Simulation summary

With r2SCAN+rVV10, we obtain for the reaction AlMe3 → AlMe2* + Me* (dissociative adsorption) on pristine Cu(110) surface (1.08 nm² cell) a Bader atomic charge Q(Al) of the reacting atom in the transition-state structure of 2.17 e and a Bader atomic charge Q(C) of the reacting atom in the transition-state structure of -0.38 e.

With r2SCAN+rVV10, we obtain for the reaction O-AlMe(OiPr)* + H2O2 → O-Al(OMe)(OiPr)* + H2O (oxidant's insertion; following O-H* + AlMe2(OiPr) → O-AlMe(OiPr)* + CH4; the grafted Al is bonded to one O and one OH of the surface) on hydroxyl-terminated α-Al<sub>2</sub>O<sub>3</sub>(0001), 15.3 bridging OH per nm² (1.37 nm² cell) a Bader atomic charge Q(Al) of the reacting atom in the transition-state structure of 2.58 e, a Bader atomic charge Q(C) of the reacting atom in the transition-state structure of -0.41 e and a Bader atomic charge Q(H) of the reacting atom in the transition-state structure of 0.61 e.

Calculations on the reaction C2H5* + H* → C2H6(g) (recombinative desorption) at two top atoms that face each other across a trough (Al-C2H5 and As-H) on otherwise clean AlAs(110) (1.36 nm² cell) with r2SCAN+rVV10 yield a Bader atomic charge Q(Al) of the reacting atom in the transition-state structure of 2.12 e, a Bader atomic charge Q(As) of the reacting atom in the transition-state structure of -1.73 e, a Bader atomic charge Q(H) of the reacting atom in the transition-state structure of 0.15 e and a Bader atomic charge Q(C) of the reacting atom in the transition-state structure of -0.67 e.